Compound; Symmetry; Theory; Hill shear modulus [GPa]; E_Hill [GPa]; Highest zone-center phonon frequency of the computed cell [cm⁻¹]; Excess enthalpy over a mechanical mixture of R-3 Ti4Ir3 and R-3 Ti4Ru3 [meV atom⁻¹]; Poisson's ratio ν_H in the Hill approximation; Polycrystalline longitudinal sound velocity [km/s]
IrRu5Ti8; P1; PET-OMat-S (machine-learned potential); 85.76; 223.6; 310.2; -17.15; 0.304; 5.949